Within DFT-LDA, lead magnesium selenide (PbMgSe<sub>2</sub>) [#187] is found to have a formation energy per atom of -0.6 eV atom⁻¹.
HfMoS5 [I4mm] was studied in DFT (PBE), where its formation energy per atom equals -0.5 eV atom⁻¹.
CaSrRu2O6 [Imm2] was studied in revPBE, where its formation energy per atom equals -1.8 eV atom⁻¹.
GeBi2In2Te7 [P-3m1] was studied in SevenNet-0 (machine-learned potential) (remark: doubtful: it includes the strain energy of another functional's geometry), where its formation energy per atom equals -0.3 eV atom⁻¹.